{"formula": "CuGe₂Mg₄Pd", "sg": "P6̄m2, No. 187", "case": "-1% [11̄00] uniaxial strain", "xc": "PBEsol", "electronic density of states near the Fermi level (within about 0.2 eV) [states/eV per atom]": 0.357, "energy difference ΔE with respect to the unstrained lattice [meV/atom]": 0.291, "uniaxial tensile stress (negative in compression) [GPa]": -0.629}
{"formula": "Ga₃NiZr₂", "sg": "R3̄m, No. 166", "case": "with the lattice vectors of Zr₂AuGa₃", "xc": "r²SCAN", "electronic density of states near the Fermi level (within about 0.2 eV) [states/eV per atom]": 0.835}
{"formula": "SSiTe", "sg": "P2/m, No. 10", "xc": "r²SCAN", "electronic density of states near the Fermi level (within about 0.2 eV) [states/eV per atom]": 0.146}
{"formula": "Ru", "case": "(0001) biaxial strain, ε = -1.6%", "xc": "SCAN", "electronic density of states near the Fermi level (within about 0.2 eV) [states/eV per atom]": 0.710, "average Fermi velocity [10⁵ m/s]": 7.544, "average in-plane stress (σxx + σyy)/2 (tensile > 0) [GPa]": -12.60}
{"formula": "Mo₂RuTi₂", "sg": "I4/mmm, No. 139", "case": "-2.4% [100] uniaxial strain", "xc": "LDA", "electronic density of states near the Fermi level (within about 0.2 eV) [states/eV per atom]": 0.495}
{"formula": "B27 SiTi", "xc": "HSE12s", "electronic density of states near the Fermi level (within about 0.2 eV) [states/eV per atom]": 0.214}
{"formula": "1T-HfTe2", "sg": "P-3m1", "case": "-1.6% uniaxial strain along [11-20]", "xc": "LDA", "electronic density of states near the Fermi level (within about 0.2 eV) [states/eV per atom]": 0.294, "average Fermi velocity [10⁵ m/s]": 4.542, "energy difference ΔE with respect to the unstrained lattice [meV/atom]": 1.858, "uniaxial tensile stress (negative in compression) [GPa]": -1.323}
{"formula": "Cu2Al5", "sg": "I4/mmm", "case": "-1.5% biaxial strain in the (100) plane", "xc": "r²SCAN", "electronic density of states near the Fermi level (within about 0.2 eV) [states/eV per atom]": 0.337, "energy difference ΔE with respect to the unstrained lattice [meV/atom]": 3.664, "average in-plane stress (σxx + σyy)/2 (tensile > 0) [GPa]": -1.929}